Formula & Case & Functional & Angle subtended at the central atom by the added group and the leaving group [deg] \\
\hline
intermediate on the aqueous pathway for Ga–N bond cleavage by HF plus H3O⁺ in the Ga(OH)2(H2O)–NHGa(OH)2(H2O) cluster representing GaN & 3 further explicit waters, etchant at 1 mol/L, its parts already together, a path on which the metal first binds the new group; at this point: with the bond whole and a new group other than water on the metal & B3LYP-D4/C-PCM & 173 \\
intermediate in the aqueous cleavage of the Sn-O bond of Sn(OH)3-OIn(OH)2(H2O) (a cluster model of an oxide of In, Ga, Zn or Sn, such as IGZO or ITO) by F⁻ & 3 further explicit waters, etchant at 1 mol/L, a path on which the metal first binds the new group; at this point: with the bond whole and a new group other than water on the metal & B3LYP-D4/C-PCM & 85 \\
initial intermediate in aqueous-phase In–As bond breaking by HF2⁻ in the In(OH)2(H2O)–AsH2 cluster model of InAs & 3 further explicit waters, etchant at 1 mol/L, a path on which the metal first binds the new group; at this point: with the bond whole and a new group other than water on the metal & B3LYP-D4/C-PCM & 105 \\